Within RPBE-D3//r2SCAN+rVV10, atomic Cl adsorbed on α-quartz SiO2(0001) with 9.7 geminal silanols per nm² (coverage 0.70 per nm²) (remark: the same calculation in r2SCAN+rVV10 missed its lab check) is found to have an adsorption energy (negative if bound) of -0.34 eV and an adsorption energy (against half a free Cl2 molecule) of 0.96 eV.